Sc$_2$O$_3$ (Pbcn)
functional: DD-r2SCANH
calculated bandgap energy: 6.2 eV
experiment: Sc2O3 (Ia-3): band gap = 6.0 eV (approximate)

MgCd$_3$S$_3$Se (P3m1), -2.4% (0001) biaxial strain
functional: DFT (r2SCAN)
calculated minimum direct band gap: 1.415 eV

CsYTe$_2$ (R3m)
functional: PET-OMat-S (machine-learned potential)
formation energy from the elements: -1.4 eV/atom

Ga$_2$Al$_2$Te$_3$SSe$_2$ (P1)
functional: HISS
electron effective mass: 0.31 m_0